According to transition-state theory on optB88-vdW//r2SCAN+rVV10, aniline adsorbed on Cl-terminated α-cristobalite SiO₂(101) (4.9 Cl/nm²) (slab cell with a surface area of 1.63 nm²) (remark: not checked against measurements) has a log10 of the rate constant of molecular desorption in s⁻¹ (150 °C) of 11.1, a log10 of the rate constant of molecular desorption in s⁻¹ (250 °C) of 12.1 and a log10 of the rate constant of molecular desorption in s⁻¹ (350 °C) of 12.8.

At the transition-state theory on optB88-vdW//r2SCAN+rVV10 level, bis(ethylcyclopentadienyl)ruthenium adsorbed on a full inhibitor layer of 1-hexyne (bound by BuCCH → C6H9* + ½ H2; 6.3 per nm²), less one molecule per cell, on bare Ru(0001) (1.57 nm² cell) (remark: not checked against measurements; with estimated vibrations) shows a log10 of the rate constant of molecular desorption in s⁻¹ (150 °C) of 9.8, a log10 of the rate constant of molecular desorption in s⁻¹ (250 °C) of 11.4 and a log10 of the rate constant of molecular desorption in s⁻¹ (350 °C) of 12.5.

According to transition-state theory on rev-vdW-DF2//r2SCAN+rVV10, MoCl5 adsorbed on a full inhibitor layer of hexafluoroacetylacetone (enol) (bound by Hhfac + OH* → C5HO2F6* + H2O; 2.7 per nm²), less one molecule per cell, on amorphous Al2O3 with 7.2 OH per nm² (1.11 nm² cell) (remark: not checked against measurements; one patch of a glass that a learned potential made; the slab has a lower form; with estimated vibrations) has a log10 of the rate constant of molecular desorption in s⁻¹ (250 °C) of 12.8.

At the transition-state theory on optB88-vdW//r2SCAN+rVV10 level, bis(tert-butylimido)bis(dimethylamido)molybdenum adsorbed on a full inhibitor layer of 3-hexyne (bound by hexyne → C6H9* + ½ H2; 2.8 per nm²) on bare TiN(100) slab (slab cell with a surface area of 1.78 nm²) (remark: not checked against measurements; its electronic state is in doubt; with estimated vibrations) shows a log10 of the rate constant of molecular desorption in s⁻¹ (150 °C) of 9.4, a log10 of the rate constant of molecular desorption in s⁻¹ (250 °C) of 11.4 and a log10 of the rate constant of molecular desorption in s⁻¹ (350 °C) of 12.7.

According to transition-state theory on r2SCAN+rVV10, tetrakis(dimethylamido)hafnium adsorbed on a full inhibitor layer of butanal (bound by butanal → C4H8O*; 0.9 per nm²) on a-Si₃N₄ slab terminated by NH₂ (4.3 nm⁻²) and NH (4.3 nm⁻²) (slab cell with a surface area of 1.16 nm²) (remark: not checked against measurements; one patch of a glass that a learned potential made; the slab has a lower form; with estimated vibrations) has a log10 of the rate constant of molecular desorption in s⁻¹ (150 °C) of 10.9.

At the transition-state theory on rev-vdW-DF2//r2SCAN+rVV10 level, methoxo(methyl)bis(methylcyclopentadienyl)hafnium adsorbed on a full inhibitor layer of acetylacetone (enol) (bound by Hacac + OH* → C5H7O2* + H2O; 3.3 per nm²) on amorphous HfO₂ with 6.7 OH/nm² (slab cell with a surface area of 1.19 nm²) (remark: not checked against measurements; one patch of a glass that a learned potential made; with estimated vibrations) shows a log10 of the rate constant of molecular desorption in s⁻¹ (150 °C) of 12.1.

According to transition-state theory on r2SCAN+rVV10, an inhibitor layer of pyridine (bound by pyridine → pyridine*) on amorphous Ta₂O₅ with 4.7 OH/nm² (0.8 molecules per nm² in a 1.27 nm² surface cell) (remark: this method missed its lab check on layers' densities and losses; one patch of a glass that a learned potential made; the slab has a lower form) has a log10 of the rate constant of molecular desorption in s⁻¹ (150 °C) of 0.8, a log10 of the rate constant of molecular desorption in s⁻¹ (250 °C) of 3.9, a log10 of the rate constant of molecular desorption in s⁻¹ (350 °C) of 6.0 and a log10 of the rate constant of molecular desorption in s⁻¹ (450 °C) of 7.5.

At the transition-state theory on r2SCAN+rVV10 level, HfCl4 adsorbed on a full inhibitor layer of trichloro(propyl)silane (bound by Si(nPr)Cl3 → SiC3H7Cl2* + Cl*; 2.0 per nm²) on clean Cu(111) surface (slab cell with a surface area of 1.48 nm²) (remark: not checked against measurements; the adsorbed precursor has a lower state, perhaps behind a barrier; with estimated vibrations) shows a log10 of the rate constant of molecular desorption in s⁻¹ (150 °C) of 12.4.

At the transition-state theory on rev-vdW-DF2//r2SCAN+rVV10 level, tricarbonyl(trimethylenemethane)ruthenium adsorbed on a full inhibitor layer of (dimethylamino)trimethylsilane (bound by SiMe3(NMe2) + H* → SiC3H9* + C2H7N; 3.4 per nm²), less one molecule per cell, on amorphous TiO2 with 4.1 OH per nm² (1.46 nm² cell) (remark: not checked against measurements; one patch of a glass that a learned potential made; with estimated vibrations) shows a log10 of the rate constant of molecular desorption in s⁻¹ (150 °C) of 12.7.

According to transition-state theory on rev-vdW-DF2//r2SCAN+rVV10, Mo(CO)6 adsorbed on a full inhibitor layer of butylphosphonic acid (bound by BuPO3H2 → PC4H10O3* + ½ H2; 5.4 per nm²) on clean W(110) surface (slab cell with a surface area of 1.48 nm²) (remark: not checked against measurements; with estimated vibrations) has a log10 of the rate constant of molecular desorption in s⁻¹ (150 °C) of 12.6.

According to transition-state theory on rev-vdW-DF2//r2SCAN+rVV10, MoCl5 adsorbed on a full inhibitor layer of acetylacetone (enol) (bound by Hacac → C5H7O2* + ½ H2; 2.4 per nm²) on clean Pt(111) surface (slab cell with a surface area of 1.67 nm²) (remark: not checked against measurements; with estimated vibrations) has a log10 of the rate constant of molecular desorption in s⁻¹ (250 °C) of 12.4.

According to transition-state theory on ωB97M-V//r2SCAN+rVV10, Ge2H6 adsorbed on H-passivated Si(100)-2×1 with each dimer atom bonded to one H (slab cell with a surface area of 1.18 nm²) (remark: not checked against measurements) has a log10 of the rate constant of molecular desorption in s⁻¹ (150 °C) of 11.2, a log10 of the rate constant of molecular desorption in s⁻¹ (250 °C) of 12.1, a log10 of the rate constant of molecular desorption in s⁻¹ (350 °C) of 12.7 and a log10 of the rate constant of molecular desorption in s⁻¹ (450 °C) of 13.1.